DFT results

formula; space group; system; functional; remark; energy difference ΔE with respect to the P3m1 arrangement having 17% dissimilar-atom pairs [meV atom⁻¹]
Ga2AlN3; P3m1; P3m1 order with 33% unlike pairs; PBE; -; 0.834
MgZnO2 (magnesium zinc oxide); P3m1; P3m1 order with 33% unlike pairs; rigid-ion Morse (force field); -; -0.167
GaAlAs2 (gallium aluminum arsenide); P3m1; P3m1 order with 33% unlike pairs; SCAN; doubtful: it includes the strain energy of another functional's geometry; 0.951
In4Se3S; P3m1; P3m1 order with 0% unlike pairs; LDA; doubtful: it includes the strain energy of another functional's geometry; -0.360
YSc3Al2N6 (yttrium scandium aluminum nitride); P-3m1; -; revTPSS; doubtful: it includes the strain energy of another functional's geometry; 2.950
GaAlN2 (gallium aluminum nitride); P3m1; P3m1 order with 50% unlike pairs; SCAN; doubtful: it includes the strain energy of another functional's geometry; -0.180
Ga2AlSb3 (gallium aluminum antimonide); P3m1; P3m1 order with 33% unlike pairs; PET-OMAD-S (machine-learned potential); -; 0.750
Sc2GaN3 (scandium gallium nitride); P6_3/mmc; -; PBE; -; 11.43
MgZn2O3 (magnesium zinc oxide); P6_3mc; -; PBE0; doubtful: it includes the strain energy of another functional's geometry; -2.090
Mg2ZnO3; P3m1; P3m1 order with 33% unlike pairs; HSE06; doubtful: it includes the strain energy of another functional's geometry; -2.304
SnSiGe2; P3m1; P3m1 order with 33% unlike pairs; PBE; -; 0.650